χ-WCo3, +1.2% equibiaxial strain in (0001) | HSEsol | net magnetic moment μ: 0.6 μB/atom